Computed values

Within r2SCAN molecular dynamics, one impact of a neutral 8 eV He atom on bare W(100) (incident along the normal, on a line that passes 1.81 Å from W at the top and 1.89 Å from W at the top, slab at 0 K, depths below the host's highest atom, negative above it) (remark: one trajectory, not a mean) is found to have a kinetic energy of the slab (at 0.7 fs) of 0.00 eV, a kinetic energy of the slab (at 4 fs) of 0.00 eV, a kinetic energy of the slab (at 7.4 fs) of 0.00 eV, a kinetic energy of the slab (at 10.8 fs) of 0.00 eV, a kinetic energy of the slab (at 14.6 fs) of 0.01 eV and a kinetic energy of the slab (at 19.1 fs) of 0.03 eV.

Within r2SCAN + a Boltzmann size-effect model, antifluorite Rh₂P (J ∥ [11̄0] on (110), single crystal, Fuchs-Sondheimer-type diffuse surfaces with p = 0) (remark: not checked against measurements; its bulk resistivity comes from a calculation that missed its lab check) is found to have a square-wire resistivity at 295 K (5 nm wide) of 23.9 μΩ cm, a square-wire resistivity at 295 K (10 nm wide) of 13.8 μΩ cm and a square-wire resistivity at 295 K (20 nm wide) of 8.67 μΩ cm.

A C atom (in C8H8O2Ru; bonded to 2 H and 2 C; one of 2 alike) of reacted tricarbonyl(1,3-cyclohexadiene)ruthenium (split into C8H8O2Ru (on Cu) and CO (on Cu)) on adsorbate-free Cu (111) facet (coverage 1.14 × 10¹⁴ cm⁻²) was studied in r2SCAN ΔSCF on r2SCAN+rVV10 geometries (remark: its lab check passed, but had no case like this; other products may be lower; the hole is probably overscreened in this small cell; a charge-transfer final state, so the main line may lie higher), where its core-level C 1s binding energy (from the Fermi level, calibrated to one measured line) equals 284.88 eV.

Within rev-vdW-DF2//r2SCAN+rVV10, the reaction HfI4 → HfI3* + I* at a full inhibitor layer of ethanol (bound by EtOH → C2H5O* + ½ H2; 5.7 per nm²), less one molecule per cell, on bare (0001) face of ruthenium (cell footprint 1.57 nm²) (remark: not checked against measurements; the inhibitors move aside, over an unknown barrier) is found to have a reaction energy (from the separated reactants to the adsorbed products) of -2.83 eV.

a V_O + H + F complex near the a-Al₂O₃/a-In₃GaZn₂O₈ interface (within non-crystalline Al₂O₃, 0.4 Å from interface no. 1) was studied in HISS (remark: one site in one model; shallow levels aren't counted), where its stable charge across the gap of amorphous In3GaZn2O8 equals 2 e.

the ZrS⁺ + S + 2e⁻ channel in electron ionization of gaseous ZrS₂ was studied in CCSD(T)//ωB97X-D3(BJ) (remark: not checked against measurements), where its thermochemical threshold energy at 0 K equals 12.02 eV.

Within PBE0-D3(BJ)//ωB97X-D3(BJ), the gas-phase dissociative ionization e⁻ + SiF3(O2CH) → SiF3⁺ + O2CH + 2 e⁻ (remark: not checked against measurements) is found to have a thermochemical threshold energy at 0 K of 14.36 eV.

An O atom (bonded to 1 In, 1 Ga and 1 Zn at 1.86 to 2.21 Å) in low-density non-crystalline InGaZnO₄ (mass density 5.24 g/cm³) (defect-free, melt-quenched sample 5) was studied in r2SCAN with semicore states (remark: such values missed their lab check; a learned potential made the glass), where its quadrupole coupling C_Q of ¹⁷O equals 5.29 MHz.

The reaction O-H* + MoCp2H2 → O-MoH(C5H5)2* + H2 (MoCp2H2 = bis(cyclopentadienyl)dihydridomolybdenum) at a full inhibitor layer of bis(dimethylamino)dimethylsilane (bound by SiMe2(NMe2)2 + H* → SiC4H12N* + C2H7N; 2.1 per nm²) on amorphous SiO₂ surface with an OH density of 4.1 nm⁻² (1.45 nm² surface unit cell, gas-phase pressure of 10 Pa) was studied in transition-state theory on ωB97M-V//r2SCAN+rVV10 (remark: not checked against measurements; one patch of a glass that a learned potential made; the separated products may be too high; the slab has a lower form; with estimated vibrations), where its Arrhenius activation energy of desorption of the gaseous product (250 °C) equals 0.16 eV and its log10 of the rate constant of desorption of the gaseous product in s⁻¹ (250 °C) equals 10.8.

Within PBEsol (partly with r2SCAN force constants) + T-matrix and Boltzmann transport, the hydrogen interstitial (Hᵢ) in cubic MgO [Fm3̄m] (net charge -1 per defect, number density 1 x 10^20/cm^3, scattering by free charge carriers excluded) (remark: the same calculation in r2SCAN missed its lab check on dopants that give free carriers; the defect's scattering is probably a little low) is found to have a mean phonon-defect scattering rate (2 THz) of 8.0 ns⁻¹, a mean phonon-defect scattering rate (3 THz) of 48 ns⁻¹, a mean phonon-defect scattering rate (4 THz) of 130 ns⁻¹, a mean phonon-defect scattering rate (6 THz) of 290 ns⁻¹, a mean phonon-defect scattering rate (8 THz) of 130 ns⁻¹ and a mean phonon-defect scattering rate (12 THz) of 150 ns⁻¹.

Within PBE0-D3(BJ)/SMD//B3LYP-D4 with no outer waters, the reaction [Zr(OH)₄(H₂O)₂] + NH₃ ⇌ [Zr(NH₃)(OH)₄(H₂O)] + H₂O in aqueous solution (remark: not checked against measurements, and ωB97M-V/SMD's mean absolute error on binding constants is 8.1 log units) is found to have a log10 of the equilibrium constant at 25 °C of 3.0.

Within binary-encounter-Bethe (BEB) theory on Hartree-Fock orbitals with an ωB97M-V threshold, gaseous ZrEtCl2 (name: dichloro(ethyl)zirconium) (remark: not checked against measurements; Hartree-Fock's electronic state may differ from DFT's) is found to have a total electron-impact ionization cross section at 8 eV of 0.174 Å², a total electron-impact ionization cross section at 10 eV of 0.486 Å², a total electron-impact ionization cross section at 12 eV of 0.964 Å², a total electron-impact ionization cross section at 15 eV of 2.78 Å², a total electron-impact ionization cross section at 20 eV of 6.60 Å² and a total electron-impact ionization cross section at 30 eV of 11.6 Å².

the aqueous reaction H2O + H8O13Si8 (SMILES O[Si]12O[SiH]3O[SiH]4O[SiH]5O[SiH](O3)O[SiH](O[SiH](O5)O[SiH](O4)O1)O2) → H10O14Si8 (SMILES O[SiH]1O[SiH]2O[SiH]3O[SiH](O1)O[SiH]1O[SiH](O3)O[SiH](O2)O[Si](O)(O)O1) (non-ionized species at 1 mol·L⁻¹ in pure water, solvent not modeled explicitly) was studied in LC-ωPBE-D3(BJ)/SMD//B3LYP-D4 (remark: checked against only a few measurements), where its Gibbs energy of reaction at 25 °C equals 25.1 kJ/mol.

pseudomorphic Os on Pt(111) was studied in RPBE (remark: the same calculation in r2SCAN+rVV10 missed its lab check on wetting), where its energy per atom to add monolayer 1 from the unstrained bulk metal (negative if it wets) equals 0.97 eV, its energy per atom to add monolayer 2 from the unstrained bulk metal equals -0.23 eV, its energy per atom to add monolayer 3 from the unstrained bulk metal equals 0.00 eV, its change in surface energy from the first monolayer, against the bulk metal equals 2.25 J/m², its binding energy per atom of the first monolayer against free atoms (positive if bound) equals 6.63 eV and its energy per atom to bury the first monolayer under the substrate's top layer equals -0.69 eV.

The vacancy-vacancy pair (V_Ga–V_N) in hexagonal GaN (charge +2, spin 1, about Cs symmetry, nucleus: Ga with 4 N at 1.92 to 1.95 Å, 1.92 Å from the atom with the most spin, mean of 2 alike) was studied in PBEsol on HSE06 geometries, where its quadrupole coupling eQVzz/h of ⁶⁹Ga equals -11.3 MHz and its net spin on the atom (in its Voronoi cell) equals -0.001 electrons.

Within ωB97M-V//ωB97X-D3(BJ), the gas-phase ion-pair formation e⁻ + RhCp(CO)(CNMe) → RhCp(CO)⁺ + CNMe⁻ (as loosely held pieces) + e⁻ (CNMe: methyl isocyanide) (remark: not checked against measurements; far from the other functionals) is found to have a thermochemical threshold energy at 0 K of 9.17 eV.

the elementary step SiH₂OC(CH₃)(CHC(CH₃)(O))* → SiHOC(CH₃)(CHC(CH₃)(O))* + H* over the Si-terminated NiSi₂(111) slab was studied in harmonic transition-state theory on rev-vdW-DF2 (remark: this method missed its lab check on barriers), where its log10 of the forward rate constant in s⁻¹ (200 °C) equals 7.7, its log10 of the forward rate constant in s⁻¹ (300 °C) equals 8.6, its log10 of the forward rate constant in s⁻¹ (400 °C) equals 9.2 and its log10 of the backward rate constant in s⁻¹ (300 °C, per site at unit coverages) equals 7.0.

Within RPBE + dilute-defect thermodynamics, an aluminum self-interstitial (Alᵢ) in rhombohedral Al₅Mo [R3̄c] (Al-Al split interstitial on the Al site, lowest-energy configuration found) (remark: not checked against measurements) is found to have an effective (Arrhenius) formation energy at 300 °C (stoichiometric crystal) of 4.28 eV, an effective (Arrhenius) formation energy at 300 °C (0.2 at.% excess Al) of 4.15 eV and an effective (Arrhenius) formation energy at 300 °C (0.2 at.% excess Mo) of 4.65 eV.

Within PBE0-D3(BJ)/SMD//B3LYP-D4 with no outer waters, the aqueous conversion of [Sn(C6H5N3)(H2O)3]²⁺ (distorted seesaw, singlet, ligand bound by 1 ring N, protonated at ring N) to [Sn(C6H5N3)(H2O)2]²⁺ (trigonal pyramidal, singlet, ligand bound by 1 ring N, protonated at ring N) (balanced by liquid water; ligand, in any protonation state: benzotriazole) (remark: not checked against measurements) is found to have a standard Gibbs energy change at 25 °C of 11.9 kJ/mol.

hexagonal ZrCo₆Ge₆ [P6/mmm] (at the r2SCAN equilibrium geometry) was studied in LAK + Boltzmann transport with a constant mean free path (remark: not checked against measurements), where its transverse orbital magnetoresistance Δρ/ρ (averaged over three axes, with field times mean free path at 100 T nm) equals 1.7 %, its transverse orbital magnetoresistance Δρ/ρ (averaged over three axes, with field times mean free path at 1000 T nm) equals 40 %, its longitudinal orbital magnetoresistance Δρ/ρ (averaged over three axes, with field times mean free path at 100 T nm) equals 0.63 % and its longitudinal orbital magnetoresistance Δρ/ρ (averaged over three axes, with field times mean free path at 1000 T nm) equals 14 %.

Within HSE06-D3(BJ)//r2SCAN+rVV10, the reaction Al(HCOO)2* + F* → Al vacancy + AlF(HCOO)2(g) at a top Al atom (originally bonded to 3 F and 3 O) on fluorinated α-Al₂O₃(0001) with 10.2 F/nm² (1.37 nm² cell of a rebuilt version of the surface) (remark: not checked against measurements; the starting site has a lower form; the surface has many rebuilt forms, and lower ones may exist) is found to have a desorption energy of the etch product of 5.87 eV.

Within HSE06 hybrid DFT, an osmium-on-zirconium substitution (Os_Zr) in m-ZrO₂ (spin state with total moment 2 μB for defect charge 0 and 1 μB for defect charge -1) (remark: the host also self-traps holes; from an extrapolated curve; such barriers missed their lab check, and real ones can be far lower) is found to have a classical capture barrier from the configuration-coordinate curves (hole capture at charge -1) of 2.39 eV.

Si substituting for Cu at the metastable form of the coincidence interface of Al-terminated θ-CuAl2(001) with Ta-terminated WC-type TaN(0001) (one solute per 1.08 nm² of interface, lattice-matched at 3:15 surface cells with a 15° twist, mismatch strain of 0.1% and -3.7% taken up by TaN) was studied in r2SCAN meta-GGA (remark: this method missed its lab check; an idealized interface, with no sites tried inside the TaN; the clean interface may be only metastable; the fracture surfaces are metastable; a lower, rearranged form isn't counted; the host has moments that may be an artifact; the conductor would break within itself first), where its Rice-Wang change in the work of separation per solute atom (negative if embrittling) (solute on the CuAl2 fracture surface) equals 0.25 eV and its change in the work of separation per area (solute on the CuAl2 fracture surface) equals 0.04 J/m².

the dissociation of CrOBr into CrBr and O in the gas phase was studied in ωB97M-V//ωB97X-D3(BJ) (remark: not checked against measurements; unsure, as CCSD(T) disagrees), where its bond dissociation energy at 0 K equals 4.58 eV.